DFT results

Compound; System; Theory; Remark; Electric quadrupole coupling constant C_Q of the O-17 nucleus [MHz]
a-InGaZnO4; "O atom (bonded to 5 Zn; 3.95 Å from the defect) at interstitial H (charge +1; as a hydroxyl; nearest metals Zn at 2.3 Å, Ga at 2.4 Å, Zn at 2.8 Å, In at 3.0 Å and Ga at 3.1 Å)"; HSE06 on r2SCAN geometries; "such values missed their lab check; a learned potential made the glass; the structure isn't a minimum in HSE06; includes a lasting rearrangement of the glass; the sign means little, as η is near 1"; 1.38